Calculated properties

gaseous MoCl5(NHMe), name: pentachloro(methylamido)molybdenum by r2SCAN-D4//ωB97X-D3(BJ) (remark: not checked against measurements) -> first vertical ionization energy 9.54 eV, vertical EA 3.61 eV, EA (adiabatic) 3.97 eV, VDE (anion) 4.00 eV